Calculated properties

[HSE06+D3(BJ)] C₁₈H₁₀Cl₂O₂S₂ (P1̄, No. 2), under 3 GPa (remark: doubtful): effective mass of electrons = 4.12 m₀
[PBEsol] 4H-GeC (P6₃mc, No. 186): V/N = 11.9 Å3/atom
[r²SCAN] BaAs₂O₆ (C2/c, No. 15) (remark: doubtful): hole effective mass (harmonic mean over directions) = 2.043 m₀
[PBEsol] Al₂CS (P4̄m2, No. 115) (remark: without LO-TO splitting): highest Γ-point phonon frequency = 710 cm-1